* InGaZnO₄ quenched into the amorphous state at 3 K ps⁻¹, Ga atom (bonded to 4 O; 3.47 Å from the defect) at interstitial H (charge +1; as a hydroxyl; nearest metals Zn at 2.5 Å, Zn at 2.6 Å, In at 2.7 Å, Zn at 2.9 Å and Zn at 3.0 Å): HSE06 on r2SCAN geometries (remark: such values missed their lab check; a learned potential made the glass; the sign means little, as η is near 1) ⁷¹Ga quadrupolar coupling constant C_Q 16.7 MHz